| formula | system | theory | remark | ¹⁷O C_Q [MHz] |
|---|---|---|---|---|
| amorphous In-Zn oxide (In:Zn = 1:5) | O atom (bonded to 2 In and 2 Zn; 2.96 Å from the defect) at an O vacancy with one H 2.2 Å away (charge -1; as H on metal; the missing O was bonded to 4 Zn; the metals nearest to the vacant site are Zn at 1.6 Å, Zn at 1.6 Å, Zn at 1.9 Å, Zn at 2.3 Å and Zn at 3.4 Å) | HSE06 on r²SCAN geometries | such values missed their lab check; a learned potential made the glass; it may ionize in a larger cell; metals trap two of the electrons, and in HSE06 such forms are almost never as stable as charge +1 | 3.08 |